{"compound": "Sc at one outermost-plane Si site of the Si-terminated C49-TiSi2(021) slab", "system": "axes a < c < b", "method": "rev-vdW-DF2", "remark": "this method missed its lab check on pure metals; the real surface would probably be partly covered by its own adatoms", "substitution energy E_sub (Sc on the Si site, elemental solid reference states) [eV]": -0.13, "E_segr from a like site at 5.4 Å depth to this site (negative if exothermic) [eV]": -1.16}